Within HSE06 hybrid DFT, Ga-site Pd in CuAu-I ordered In0.5Ga0.5As in P-4m2 (atomically ordered alloy, global-minimum geometry for each charge state q) (remark: the spin is unsure; not checked against measurements) is found to have a lowest principal elastic dipole moment at charge 0 (positive sign: defect expands the lattice) of -6.2 eV, an intermediate eigenvalue of the elastic dipole tensor in charge state 0 (positive for lattice expansion) of -2.4 eV and a P1 in the 0 charge state (elastic dipole principal values ordered P1 ≥ P2 ≥ P3, positive for dilatation of the crystal) of 4.6 eV.
Within r2SCAN meta-GGA, Zn-site Ir in zinc oxide (ZnO) (most favourable atomic arrangement for each defect charge) (remark: not checked against measurements) is found to have a lowest principal value of the force dipole tensor at defect charge q = +1, Fermi level at the top of the valence band (positive when it dilates the crystal) of 4.4 eV, an elastic dipole tensor, middle principal component, q = +1, EF at VBM, positive if the defect expands the lattice of 8.5 eV and a largest principal value of the elastic dipole tensor in charge state +1 with the Fermi level at the VBM (positive for lattice expansion) of 13.2 eV.
Within HSE06 hybrid DFT, a complex of Al-site Ga and an O interstitial in α-Al2O3 (most favourable atomic arrangement for each defect charge) (remark: not checked against measurements) is found to have a lowest principal value of the force dipole tensor at defect charge q = -2, Fermi level at the top of the valence band (positive when it dilates the crystal) of 5.9 eV, an elastic dipole tensor, middle principal component, q = -2, EF at VBM, positive if the defect expands the lattice of 30.3 eV and a largest principal value of the elastic dipole tensor in charge state -2 with the Fermi level at the VBM (positive for lattice expansion) of 32.3 eV.
A complex of La-site Y and La-site Zr in hexagonal La2O3 (most favourable atomic arrangement for each defect charge) was studied in DD-r2SCAN (remark: not checked against measurements), where its lowest principal value of the force dipole tensor at defect charge q = +1, Fermi level at the top of the valence band (positive when it dilates the crystal) equals -14.7 eV, its elastic dipole tensor, middle principal component, q = +1, EF at VBM, positive if the defect expands the lattice equals -13.6 eV and its largest principal value of the elastic dipole tensor in charge state +1 with the Fermi level at the VBM (positive for lattice expansion) equals -4.0 eV.